LiMg2TcN4 (Pmn21)
functional: r²SCAN
Tc 4d orbital occupancy per atom: 4.5
normalized first moment of the occupied Tc 4d projected density of states about the VBM: -4.10 eV
N 2p orbital occupancy per atom: 4.4
normalized first moment of the occupied N 2p projected density of states about the VBM: -1.94 eV

C30H34Co2N4O8 (P-1)
functional: r2SCAN+rVV10
C 2p orbital occupancy per atom: 2.7
normalized first moment of the occupied C 2p projected density of states about the VBM: -5.68 eV
O 2p orbital occupancy per atom: 4.7
normalized first moment of the occupied O 2p projected density of states about the VBM: -4.57 eV

EuSn2Br6 (R-3m)
functional: r2SCAN+rVV10
Eu 5d orbital occupancy per atom: 1.2
Eu 4f orbital occupancy per atom: 6.9
EF-referenced center of mass of the occupied Eu 4f partial DOS: -0.14 eV
Sn 5s orbital occupancy per atom: 2.0
EF-referenced center of mass of the occupied Sn 5s partial DOS: -7.10 eV
Sn 5p orbital occupancy per atom: 1.4

Ba2GeN (Pnma)
functional: r2SCAN+rVV10
N 2p orbital occupancy per atom: 4.4
EF-referenced center of mass of the occupied N 2p partial DOS: -2.51 eV

Au4GeBi (F-43m)
functional: r²SCAN
Au 5d orbital occupancy per atom: 9.7
EF-referenced center of mass of the occupied Au 5d partial DOS: -4.21 eV
Ge 4s orbital occupancy per atom: 1.9
EF-referenced center of mass of the occupied Ge 4s partial DOS: -7.58 eV
Ge 4p orbital occupancy per atom: 2.4
EF-referenced center of mass of the occupied Ge 4p partial DOS: -2.99 eV

Ba3Ti20O40 (C2/m)
functional: r2SCAN+U
Ba 5p orbital occupancy per atom: 5.9
normalized first moment of the occupied Ba 5p projected density of states about the VBM: -13.50 eV
Ti 3d orbital occupancy per atom: 1.9
normalized first moment of the occupied Ti 3d projected density of states about the VBM: -5.33 eV
O 2p orbital occupancy per atom: 5.0
normalized first moment of the occupied O 2p projected density of states about the VBM: -5.00 eV

AuPI3 (P-1)
functional: r2SCAN+rVV10
Au 5d orbital occupancy per atom: 9.4
normalized first moment of the occupied Au 5d projected density of states about the VBM: -4.88 eV
P 3p orbital occupancy per atom: 3.3
I 5p orbital occupancy per atom: 5.1
normalized first moment of the occupied I 5p projected density of states about the VBM: -2.12 eV

Y2AgAl8 (P4/mmm)
functional: r²SCAN
Y 4d orbital occupancy per atom: 2.7
EF-referenced center of mass of the occupied Y 4d partial DOS: -2.67 eV
Ag 4d orbital occupancy per atom: 9.6
EF-referenced center of mass of the occupied Ag 4d partial DOS: -7.02 eV
Al 3p orbital occupancy per atom: 2.1
EF-referenced center of mass of the occupied Al 3p partial DOS: -3.53 eV

KSb(PO4)2 (R-3)
functional: r²SCAN
K 3p orbital occupancy per atom: 6.0
normalized first moment of the occupied K 3p projected density of states about the VBM: -10.44 eV
Sb 5s orbital occupancy per atom: 0.7
normalized first moment of the occupied Sb 5s projected density of states about the VBM: -10.09 eV
Sb 5p orbital occupancy per atom: 1.1
normalized first moment of the occupied Sb 5p projected density of states about the VBM: -6.86 eV

Na3CrH6 (R-3)
functional: r²SCAN
Cr 3d orbital occupancy per atom: 4.9
normalized first moment of the occupied Cr 3d projected density of states about the VBM: -0.68 eV
H 1s orbital occupancy per atom: 1.4
normalized first moment of the occupied H 1s projected density of states about the VBM: -1.81 eV

Mg2Rh4Zn3 (C2/m)
functional: r²SCAN
Rh 4d orbital occupancy per atom: 8.8
EF-referenced center of mass of the occupied Rh 4d partial DOS: -2.06 eV
Zn 3d orbital occupancy per atom: 10
EF-referenced center of mass of the occupied Zn 3d partial DOS: -7.03 eV

La2Ir3Si5 (Ibam)
functional: r²SCAN
La 5d orbital occupancy per atom: 2.4
EF-referenced center of mass of the occupied La 5d partial DOS: -3.09 eV
La 4f orbital occupancy per atom: 0.2
EF-referenced center of mass of the occupied La 4f partial DOS: -2.22 eV
Ir 5d orbital occupancy per atom: 8.0
EF-referenced center of mass of the occupied Ir 5d partial DOS: -3.39 eV

K3Am(PO4)2 (P21/m)
functional: r²SCAN
P 3p orbital occupancy per atom: 1.1
normalized first moment of the occupied P 3p projected density of states about the VBM: -6.41 eV
O 2p orbital occupancy per atom: 5.0
normalized first moment of the occupied O 2p projected density of states about the VBM: -4.07 eV

Fe3PdAl4 (P2/m)
functional: r²SCAN
Fe 3d orbital occupancy per atom: 6.9
EF-referenced center of mass of the occupied Fe 3d partial DOS: -2.46 eV
Pd 4d orbital occupancy per atom: 9.4
EF-referenced center of mass of the occupied Pd 4d partial DOS: -4.53 eV
Al 3p orbital occupancy per atom: 2.4
EF-referenced center of mass of the occupied Al 3p partial DOS: -4.21 eV

Ba3FeO5 (Pnma)
functional: r2SCAN+U
Ba 5p orbital occupancy per atom: 5.9
normalized first moment of the occupied Ba 5p projected density of states about the VBM: -11.38 eV
Fe 3d orbital occupancy per atom: 5.8
normalized first moment of the occupied Fe 3d projected density of states about the VBM: -5.40 eV
O 2p orbital occupancy per atom: 5.2
normalized first moment of the occupied O 2p projected density of states about the VBM: -2.32 eV

Ti3Al5 (Pmmm)
functional: r²SCAN
Ti 3d orbital occupancy per atom: 3.0
EF-referenced center of mass of the occupied Ti 3d partial DOS: -1.52 eV
Al 3p orbital occupancy per atom: 2.3
EF-referenced center of mass of the occupied Al 3p partial DOS: -3.48 eV

CuAgAl (C2/m)
functional: r²SCAN
Cu 3d orbital occupancy per atom: 9.8
EF-referenced center of mass of the occupied Cu 3d partial DOS: -3.53 eV
Ag 4d orbital occupancy per atom: 9.8
EF-referenced center of mass of the occupied Ag 4d partial DOS: -5.47 eV
Al 3p orbital occupancy per atom: 2.5
EF-referenced center of mass of the occupied Al 3p partial DOS: -4.17 eV

Cu3Ge (Pm-3m)
functional: r²SCAN
Cu 3d orbital occupancy per atom: 9.7
EF-referenced center of mass of the occupied Cu 3d partial DOS: -3.43 eV
Ge 4s orbital occupancy per atom: 1.6
EF-referenced center of mass of the occupied Ge 4s partial DOS: -9.09 eV
Ge 4p orbital occupancy per atom: 3.4
EF-referenced center of mass of the occupied Ge 4p partial DOS: -4.29 eV

Ni7(PO4)6 (C2/m)
functional: r2SCAN+U
Ni 3d orbital occupancy per atom: 8.1
normalized first moment of the occupied Ni 3d projected density of states about the VBM: -2.98 eV
P 3p orbital occupancy per atom: 1.0
normalized first moment of the occupied P 3p projected density of states about the VBM: -5.43 eV
O 2p orbital occupancy per atom: 5.0
normalized first moment of the occupied O 2p projected density of states about the VBM: -3.42 eV

Pu3TeCl7 (P3m1)
functional: r2SCAN+rVV10
Pu 6d orbital occupancy per atom: 1.8
Pu 5f orbital occupancy per atom: 5.3
normalized first moment of the occupied Pu 5f projected density of states about the VBM: -0.59 eV
Te 5s orbital occupancy per atom: 1.6
normalized first moment of the occupied Te 5s projected density of states about the VBM: -9.73 eV
Te 5p orbital occupancy per atom: 4.3

Ti3Zn4 (P63/m)
functional: r²SCAN
Ti 3d orbital occupancy per atom: 3.2
EF-referenced center of mass of the occupied Ti 3d partial DOS: -1.35 eV
Zn 3d orbital occupancy per atom: 9.9
EF-referenced center of mass of the occupied Zn 3d partial DOS: -7.37 eV

BaRh2In3 (Cmcm)
functional: r²SCAN
In 5p orbital occupancy per atom: 2.2
EF-referenced center of mass of the occupied In 5p partial DOS: -2.81 eV

Lu7Ni2Te2 (Imm2)
functional: r²SCAN
Te 5s orbital occupancy per atom: 1.6
EF-referenced center of mass of the occupied Te 5s partial DOS: -12.52 eV
Te 5p orbital occupancy per atom: 4.4
EF-referenced center of mass of the occupied Te 5p partial DOS: -4.21 eV

CoFeSbO6 (P-31c)
functional: r2SCAN+U
Sb 5p orbital occupancy per atom: 1.0
normalized first moment of the occupied Sb 5p projected density of states about the VBM: -4.91 eV
O 2p orbital occupancy per atom: 5.0
normalized first moment of the occupied O 2p projected density of states about the VBM: -2.94 eV

Rh4AuIn5 (P4/mmm)
functional: r²SCAN
In 5p orbital occupancy per atom: 2.0
EF-referenced center of mass of the occupied In 5p partial DOS: -4.31 eV

Sc2Ni3Zn4 (Fmmm)
functional: r²SCAN
Sc 3d orbital occupancy per atom: 2.1
EF-referenced center of mass of the occupied Sc 3d partial DOS: -2.17 eV
Ni 3d orbital occupancy per atom: 8.9
EF-referenced center of mass of the occupied Ni 3d partial DOS: -2.04 eV
Zn 3d orbital occupancy per atom: 10
EF-referenced center of mass of the occupied Zn 3d partial DOS: -7.59 eV

Ni5PdS8 (F-43m)
functional: r²SCAN
Ni 3d orbital occupancy per atom: 8.5
EF-referenced center of mass of the occupied Ni 3d partial DOS: -2.88 eV
Pd 4d orbital occupancy per atom: 8.9
EF-referenced center of mass of the occupied Pd 4d partial DOS: -3.49 eV
S 3p orbital occupancy per atom: 4.5
EF-referenced center of mass of the occupied S 3p partial DOS: -4.49 eV

NaBiMnF6 (P-31c)
functional: r2SCAN+U
F 2p orbital occupancy per atom: 5.7
normalized first moment of the occupied F 2p projected density of states about the VBM: -4.15 eV

ordered BaAu3In0.5Ga0.5 (C2/m)
functional: r²SCAN
In 5p orbital occupancy per atom: 2.7
EF-referenced center of mass of the occupied In 5p partial DOS: -3.02 eV
Ga 4s orbital occupancy per atom: 1.4
EF-referenced center of mass of the occupied Ga 4s partial DOS: -7.06 eV
Ga 4p orbital occupancy per atom: 2.7
EF-referenced center of mass of the occupied Ga 4p partial DOS: -3.39 eV

Fe3Ir2Pt (P4/mmm)
functional: r²SCAN
Fe 3d orbital occupancy per atom: 6.5
EF-referenced center of mass of the occupied Fe 3d partial DOS: -3.74 eV
Ir 5d orbital occupancy per atom: 8.1
EF-referenced center of mass of the occupied Ir 5d partial DOS: -3.44 eV
Pt 5d orbital occupancy per atom: 9.1
EF-referenced center of mass of the occupied Pt 5d partial DOS: -3.88 eV

PdPtB (P2/m)
functional: r²SCAN
Pd 4d orbital occupancy per atom: 9.2
EF-referenced center of mass of the occupied Pd 4d partial DOS: -3.34 eV
Pt 5d orbital occupancy per atom: 8.9
EF-referenced center of mass of the occupied Pt 5d partial DOS: -3.78 eV
B 2p orbital occupancy per atom: 2.4
EF-referenced center of mass of the occupied B 2p partial DOS: -5.04 eV

CoCrWO6 (P42nm)
functional: r2SCAN+U
O 2p orbital occupancy per atom: 4.9
normalized first moment of the occupied O 2p projected density of states about the VBM: -3.85 eV